DFT results

crystal; system; theory; remark; initial-state O 1s core-level binding energy shift relative to the O average in the defect-free film [eV]; O 1s binding energy shift without final-state effects, relative to the same atom in the absence of the defect [eV]
amorphous InGaZnO4 with a low mass density of 5.24 g cm⁻³; "O atom (bonded to 1 In and 2 Zn; 3.88 Å from the defect) at an O vacancy holding one H (charge +1; as H on metal; the missing O was bonded to 2 In and 2 Zn; nearest metals In at 2.2 Å, Zn at 2.3 Å, Zn at 3.2 Å, In at 3.3 Å and Ga at 3.5 Å)"; r2SCAN; "not checked against measurements; a learned potential made the glass; includes a lasting rearrangement of the glass; without the cell's charged background, about 0.2 eV higher per unit of positive charge; with the core hole its sign may differ"; -0.26; 0.49